DFT results

[r²SCAN+rVV10] In3As2P [Imm2]: formation energy from the elements = -0.35 eV per atom
[HSEsol] SrSb2Te8Se2 [C222_1]: formation energy from the elements = -0.28 eV per atom